r2SCAN meta-GGA run on Sn (tin) (I4₁/amd), β-Sn structure, uniaxial tension along [001], other stress components relaxed (remark: past the first instability in r2SCAN) finished: separation of the neighboring tin atoms pulled apart most under tensile loading to 20% strain = 3.830 Å